Compound  Symmetry  experiment  Method  Elastic shear modulus [GPa]  Young's modulus E [GPa]  Poisson ratio  Density ρ [g/cc]  Inverse volume compressibility [GPa]  Elastic anisotropy index Aᵁ
alpha-Al2O3  R-3c  shear modulus 152 GPa (α, 99.5% purity commercial ceramic), Young's modulus 380 GPa (FP fiber), Poisson's ratio 0.26 (FP alumina fibre), density 3970 kg/m³ (hexagonal), bulk modulus 251 GPa (trigonal, polycrystal, 293 K)  r2SCAN  165  407  0.24  3.99  256  0.14
NiFeTeO$_6$  P4$_2$nm, #102  -  r²SCAN+U  77.8  205  0.32  5.92  181  1.5
Sc$_2$GaS$_4$  Fd$\bar{3}$m, #227  -  r2SCAN  36.0  93.3  0.29  3.33  75.7  0.01
K$_2$CuNbS$_4$  Fddd, #70  -  r²SCAN+rVV10  11.8  30.7  0.29  2.94  22.5  2.1
CsBi$_2$Br$_7$  P$\bar{1}$, #2  -  r²SCAN+rVV10  7.1  18.5  0.30  5.15  15.6  0.16
CaLa2Ga6  P6/mmm  -  r2SCAN  50.8  121  0.19  5.75  64.6  0.12
Zr$_6$In$_2$C  P4/mmm, #123  -  r2SCAN  62.6  158  0.26  7.07  111  0.21
LaPd$_2$PtP  P4/nmm, #129  -  r2SCAN  49.8  133  0.34  10.3  137  0.08